r2SCAN predicts that a (1 1 3)-oriented surface of Ni-Ir compound Ni$_{8}$Ir$_{3}$ [C2/m, No. 12] has an electron work function of 5.10 eV.